{"compound": "IrI3", "space_group": "C2/m", "method": "rVV10", "enthalpy of formation [eV per atom]": -0.51}
{"compound": "(010) AgGeSiP3 surface", "space_group": "Cm", "system": "7.5 Å film", "method": "HSE06", "remark": "doubtful: it includes the strain energy of another functional's geometry", "surface energy γ [J/m^2]": 0.65}
{"compound": "ordered Si0.5Ge1.5C3", "space_group": "Cm", "method": "PBEsol", "volume per atom [A^3/atom]": 10.4}
{"compound": "Ta2Al", "space_group": "I4_1/amd", "method": "HSE06", "electronic density of states near the Fermi level (within about 0.4 eV) [states/eV per atom]": 0.378}
{"compound": "LaSc2Al3", "system": "(110) slab, about 12 Å thick (on the ordered crystal's own axes), with Zn for the outermost Al", "method": "PBEsol", "mean nearest-neighbour distance [Å]": 2.885, "geometric thickness (center to center of the outermost atoms) [Å]": 10.01, "substituent–host NN distance in the slab [Å]": 2.765}
{"compound": "TaIrCo", "space_group": "P63/mmc", "system": "(10-10) surface, 11.0 Å film", "method": "PBEsol", "electronic density of states near the Fermi level (within about 0.2 eV) [states/eV per atom]": 0.728}
{"compound": "(100) FePd3Cu surface", "space_group": "Cmcm", "system": "3.9 Å film", "method": "HISS", "net spin moment [μB/atom]": 0.80}
{"compound": "MnPd2O6", "space_group": "P-31m", "system": "2D sheet, 1 layer", "method": "r2SCAN+rVV10", "calculated electronic band gap [eV]": 1.75}
{"compound": "Ag2ZnGeTe4", "space_group": "I-42m", "system": "neutral Zn vacancy, 32-atom cell, from the pure elements", "method": "PET-MAD-S 1.6 (machine-learned potential)", "formation energy [eV]": 1.61}
{"compound": "(001) RhSbS surface", "space_group": "P2_13", "system": "9.0 Å film", "method": "HSE06", "calculated electronic band gap [eV]": 0.64}
{"compound": "Si7GeSn6", "space_group": "Imm2", "system": "Mg replacing Sn (site 6 of 6), 1 in 12", "method": "MS-B86bl", "remark": "doubtful: it includes the strain energy of another functional's geometry", "substitution energy E_sub [eV]": 1.36}
{"compound": "Y2Si2O7", "space_group": "P21/m", "system": "Se substituting for Si (site 2 of 2), 1 in 8", "method": "PBEsol", "substitution energy E_sub [eV]": 6.35}
{"compound": "BaSrMnO4", "space_group": "I4mm", "method": "HSEsol", "calculated largest spacing between adjacent energy levels near the Fermi level [eV]": 2.196, "calculated energy separation between the highest filled and lowest empty states [eV]": 2.196, "largest single-site spin moment (m_max) [Bohr magnetons]": 2.677}
{"compound": "RbK2Tl3I6", "space_group": "C2/m", "method": "HSE06", "calculated electronic band gap [eV]": 3.85}
{"compound": "Hf3AuN", "space_group": "Pm-3m", "method": "PBEsol", "electronic density of states near the Fermi level (within about 0.4 eV) [states/eV per atom]": 0.557, "shear modulus (VRH average) [GPa]": 92.44, "E_Hill [GPa]": 238.3, "single-crystal elastic constant C11 [GPa]": 356.8, "single-crystal elastic constant C12 [GPa]": 103.8, "single-crystal elastic constant C44 [GPa]": 74.79}
{"compound": "(110) TiTaWRu surface", "space_group": "P4mm", "system": "8.9 Å film", "method": "r2SCAN+rVV10", "electronic density of states near the Fermi level (within about 0.2 eV) [states/eV per atom]": 0.790}
{"compound": "ordered InP0.6As0.4", "space_group": "C2/m", "system": "Ge replacing P (site 2 of 2), 1 in 9", "method": "LDA", "remark": "doubtful: it includes the strain energy of another functional's geometry", "substitution energy E_sub [eV]": 0.63}
{"compound": "MgZn2O3", "space_group": "Cc", "system": "(010) surface, 4.8 Å film", "method": "r2SCAN", "ionization potential [eV]": 5.52}
{"compound": "Ag3In", "space_group": "Pmmn", "system": "(001) surface, 15.3 Å film", "method": "PET-MAD-S 1.6 (machine-learned potential)", "surface energy γ [J/m^2]": 0.78}
{"compound": "W2AlInO8", "space_group": "Pmmm", "method": "LDA", "remark": "doubtful: it includes the strain energy of another functional's geometry", "enthalpy of formation [eV per atom]": -2.33}
{"compound": "(11-20) Ca2Cu2PAs surface", "space_group": "P-6m2", "system": "6.1 Å film", "method": "PBEsol", "surface energy γ [J/m^2]": 1.24}
{"compound": "Y2AuSi2", "space_group": "P4/mbm", "system": "(100) surface, 6.8 Å film", "method": "v2-sregTM", "remark": "doubtful", "electronic density of states near the Fermi level (within about 0.2 eV) [states/eV per atom]": 0.541}
{"compound": "HfNb2TiO8", "space_group": "Imm2", "method": "HISS", "electronic density of states near the Fermi level (within about 0.4 eV) [states/eV per atom]": 0.293}
{"compound": "Co3Zn2Ge2", "system": "(0001) film, about 13 Å thick (on the ordered crystal's own axes)", "method": "vdW-DF2", "electronic density of states near the Fermi level (within about 0.2 eV) [states/eV per atom]": 0.598}